At the HSE level, the Mg3ZnO4 (010) surface (Cmmm) (outermost layer Mg2O2, subsurface MgZnO2, from the bulk band edges) shows an EA of 0.66 eV. According to r²SCAN, the Mn3Pt (112) surface (I4/mmm) (outermost layer Mn3Pt, subsurface Mn3Pt) has a mean tensile surface stress (τ_11 + τ_22)/2 of 1.2 N/m. According to r²SCAN with HSE06 band edges, a silicon atom occupying a boron lattice site (SiB) in tetragonal LiBO2 has a number of singly occupied orbitals in the +1 charge state of 0.00, a number of singly occupied orbitals in the 0 charge state of 1, a number of singly occupied orbitals in the -1 charge state of 0.00 and a number of singly occupied orbitals in the -2 charge state of 1. At the r²SCAN+rVV10 level, the ZrSe3 (130) surface (Cmcm) (outermost layer Se, subsurface Se and ZrSe) shows a mean tensile surface stress (τ_11 + τ_22)/2 of 0.3 N/m. At the r²SCAN with HSE06 band edges level, a lithium atom occupying a magnesium lattice site (LiMg) in Ag2MgSnS4 (P-42m) (under the most favorable growth conditions for the defect) shows a defect formation energy at the valence band maximum (q = 0) of 0.98 eV and a defect formation energy at the valence band maximum (q = -1) of 1.03 eV. According to r²SCAN with HSE06 band edges, a nitrogen vacancy (VN) in La5O2NS4 (C2/m) (under the most favorable growth conditions for the defect) (remark: further charges may be stable) has a defect formation energy at the valence band maximum (q = +3) of -3.48 eV, a defect formation energy at the valence band maximum (q = +2) of -2.43 eV and a defect formation energy at the valence band maximum (q = +1) of -0.45 eV. According to r²SCAN, the BaAu (100) surface (Pnma) (outermost layer Au, subsurface Ba) has a mean tensile surface stress (τ_11 + τ_22)/2 of -0.1 N/m. According to r²SCAN with HSE06 band edges, a strontium vacancy (VSr) in SrMgP3O2N5 (P21/c) has a number of singly occupied orbitals in the -1 charge state of 1 and a number of singly occupied orbitals in the -2 charge state of 0.00. At the r²SCAN level, the (10-11) surface plane of nitratine (NaNO3) (R-3c) (outermost layer half a plane of NaO2, subsurface NO) shows a γ_surf of 0.30 J m-2. According to r²SCAN, the (102) surface of α-AgSbS2 (C2/c) (ending in S over S and Ag2Sb2, from the bulk band edges) has an EA of 4.09 eV. According to r²SCAN, the (101) surface of Ba2P2O7 (Pnma) (ending in Ba over BaO2 and PO3) has a filled surface-state position with respect to the VB maximum of 0.67 eV and a mean tensile surface stress (τ_11 + τ_22)/2 of -0.7 N/m. At the r²SCAN+U level, the Mg4MnO5 (101) surface (C2/m) (outermost layer Mg4MnO5, subsurface Mg4MnO5) shows a computed surface bandgap E_g of 2.35 eV.